Calculated properties

HISS gives As replacing In near the interface of HfO2 on In-terminated InAs(001) (0.9 Å into the InAs from interface 2, the lower cation-terminated (001) face of InAs against HfO2, at a site bonded to 2 As + 2 O) (remark: one site in one model; one charge is only metastable; the same calculation in HSE06 missed its lab check) a transition level above valence band of InAs (+2/+1) of 0.94 eV, a transition level above valence band of InAs (+2/0) of 0.84 eV and a transition level above valence band of InAs (+1/0) of 0.74 eV.
DFT-HSE06 gives interstitial H near the interface of Al2O3 on In-terminated InAs(001) (2.1 Å into the InAs from interface 2, the lower cation-terminated (001) face of InAs against Al2O3, bonded to 1 As at charge +1, bonded to 1 In at charge -1) (remark: one site in one model; one charge is only metastable; includes a wider rearrangement of the stack; not converged with the cell's size; a charge may be bound only by the small cell; this method missed its lab check) a transition level above valence band of InAs (+1/0) of 1.04 eV, a transition level below conduction band of InAs (+1/0) of -0.79 eV, a transition level above valence band of amorphous Al2O3 (+1/0) of 2.86 eV, a transition level below conduction band of amorphous Al2O3 (+1/0) of 2.58 eV, a transition level above valence band of InAs (0/-1) of 0.35 eV and a transition level below conduction band of InAs (0/-1) of -0.10 eV.